{"formula": "e + FeF3 → F + FeF2+ + 2e (dissociative ionization, gas phase)", "xc": "B2GP-PLYP-D3(BJ)//ωB97X-D3(BJ)", "remark": "not checked against measurements", "thermodynamic threshold (T = 0 K) [eV]": 14.33}
{"formula": "dissociative electron capture by gaseous RhH(CO)4 to give Rh(CO)4⁻ and atomic hydrogen", "xc": "r²SCAN-D4//ωB97X-D3(BJ)", "remark": "not checked against measurements", "thermodynamic threshold (T = 0 K) [eV]": -0.13}
{"formula": "gas-phase dissociative electron attachment e⁻ + MgCl(SMe) → MgCl⁻ + SMe", "xc": "PBE0-D3(BJ)//ωB97X-D3(BJ)", "remark": "not checked against measurements", "thermodynamic threshold (T = 0 K) [eV]": 1.53}
{"formula": "the gas-phase dissociative electron attachment e⁻ + NHMe → NMe + H⁻", "case": "parent molecule: methylaminyl radical", "xc": "ωB97M-V//ωB97X-D3(BJ)", "remark": "not checked against measurements", "thermodynamic threshold (T = 0 K) [eV]": 2.81}
{"formula": "C4F10(g) + e⁻ → C2F5⁻(g) + C2F5(g)", "case": "parent molecule: decafluorobutane", "xc": "r²SCAN-D4//ωB97X-D3(BJ)", "remark": "not checked against measurements", "thermodynamic threshold (T = 0 K) [eV]": 1.75}
{"formula": "gas-phase dissociative ionization e⁻ + SiCl(OMe)3 → Si(OMe)3⁺ + Cl + 2 e⁻", "xc": "B2GP-PLYP-D3(BJ)//ωB97X-D3(BJ)", "remark": "not checked against measurements", "thermodynamic threshold (T = 0 K) [eV]": 11.09}
{"formula": "the gas-phase dissociative ionization e⁻ + Re(NMe2) → Re⁺ + NMe2 + 2 e⁻", "xc": "r²SCAN-D4//ωB97X-D3(BJ)", "remark": "not checked against measurements", "thermodynamic threshold (T = 0 K) [eV]": 9.75}
{"formula": "gas-phase dissociative electron attachment e⁻ + TeH(SiMe3) → TeH⁻ + SiMe3", "xc": "ωB97M-V//ωB97X-D3(BJ)", "remark": "not checked against measurements", "thermodynamic threshold (T = 0 K) [eV]": 0.97}
{"formula": "gas-phase dissociative ionization e⁻ + MoO2(NMe2) → MoO2⁺ + NMe2 + 2 e⁻", "xc": "PBE0-D3(BJ)//ωB97X-D3(BJ)", "remark": "not checked against measurements", "thermodynamic threshold (T = 0 K) [eV]": 12.48}
{"formula": "dissociative electron capture by gaseous GaH3(C2H4) to give GaH2(C2H4)⁻ and atomic hydrogen", "xc": "B2GP-PLYP-D3(BJ)//ωB97X-D3(BJ)", "remark": "not checked against measurements", "thermodynamic threshold (T = 0 K) [eV]": 1.72}
{"formula": "gas-phase dissociative attachment (e + Mo(NH3) → NH3 + Mo⁻)", "xc": "B2GP-PLYP-D3(BJ)//ωB97X-D3(BJ)", "remark": "not checked against measurements; a ground state's spin is unsure", "thermodynamic threshold (T = 0 K) [eV]": -0.31}
{"formula": "dissociative ionization of gaseous ZrF by electron impact to form Zr⁺ + F + 2 e⁻", "xc": "CCSD(T)//ωB97X-D3(BJ)", "remark": "not checked against measurements; a ground state's spin is unsure; an atom's spin-orbit lowering may be too small", "thermodynamic threshold (T = 0 K) [eV]": 13.06}
{"formula": "the gas-phase dissociative ionization e⁻ + Al(CF3)2 → Al(CF3) + CF3⁺ + 2 e⁻", "xc": "CCSD(T)//ωB97X-D3(BJ)", "remark": "not checked against measurements", "thermodynamic threshold (T = 0 K) [eV]": 10.60}
{"formula": "dissociation of an isolated HfHCl molecule into HfCl and H⁻ upon capture of a free electron", "xc": "CCSD(T)//ωB97X-D3(BJ)", "remark": "not checked against measurements", "thermodynamic threshold (T = 0 K) [eV]": 2.09}
{"formula": "the gas-phase ion-pair formation e⁻ + CHF2CH2 → C2H3F⁺ + F⁻ + e⁻", "case": "parent molecule: 2,2-difluoroethyl radical", "xc": "ωB97M-V//ωB97X-D3(BJ)", "remark": "not checked against measurements", "thermodynamic threshold (T = 0 K) [eV]": 9.03}
{"formula": "electron attachment to an isolated HfCl2(OH) molecule with dissociation into neutral HfCl2 and the OH⁻ anion", "xc": "r²SCAN-D4//ωB97X-D3(BJ)", "remark": "not checked against measurements", "thermodynamic threshold (T = 0 K) [eV]": 4.20}
{"formula": "gas-phase dissociative ionization e⁻ + Si(SiMe3)F3 → Si(SiMe3)F2⁺ + F + 2 e⁻", "xc": "B2GP-PLYP-D3(BJ)//ωB97X-D3(BJ)", "remark": "not checked against measurements", "thermodynamic threshold (T = 0 K) [eV]": 13.50}
{"formula": "gas-phase dissociative electron attachment e⁻ + IrCp(CO)(NH3) → Ir(CO)(NH3)⁻ + Cp", "xc": "ωB97M-V//ωB97X-D3(BJ)", "remark": "not checked against measurements", "thermodynamic threshold (T = 0 K) [eV]": 2.69}
{"formula": "electron attachment to an isolated TiCl2(NH2)2 molecule with dissociation into neutral TiCl2(NH2) and the NH2⁻ anion", "xc": "CCSD(T)//ωB97X-D3(BJ)", "remark": "not checked against measurements; some of this molecule's thresholds have a large triples correction", "thermodynamic threshold (T = 0 K) [eV]": 2.88}
{"formula": "loss of a neutral In atom on electron ionization of gaseous In(NCO) to leave NCO⁺ and 2 free electrons", "xc": "r²SCAN-D4//ωB97X-D3(BJ)", "remark": "not checked against measurements", "thermodynamic threshold (T = 0 K) [eV]": 15.84}
{"formula": "the gas-phase dissociative electron attachment e⁻ + cyclopentanone → C5H7O (SMILES O=C1[CH]CCC1) + H⁻", "xc": "CCSD(T)//ωB97X-D3(BJ)", "remark": "not checked against measurements", "thermodynamic threshold (T = 0 K) [eV]": 3.19}
{"formula": "gas-phase dissociative ionization e⁻ + SiMe(OH)3 → Si(OH)3⁺ + CH3 + 2 e⁻", "xc": "CCSD(T)//ωB97X-D3(BJ)", "remark": "not checked against measurements", "thermodynamic threshold (T = 0 K) [eV]": 10.85}
{"formula": "gas-phase EI fragmentation pathway SiH2(CF3) + e⁻ → [SiH2]⁺ + CF3 + 2e⁻", "xc": "B2GP-PLYP-D3(BJ)//ωB97X-D3(BJ)", "remark": "not checked against measurements", "thermodynamic threshold (T = 0 K) [eV]": 11.53}
{"formula": "gas-phase dissociative ionization e⁻ + BCl2(NEtMe) → BCl2 + NEtMe⁺ (rearranged) + 2 e⁻", "xc": "PBE0-D3(BJ)//ωB97X-D3(BJ)", "remark": "not checked against measurements", "thermodynamic threshold (T = 0 K) [eV]": 10.44}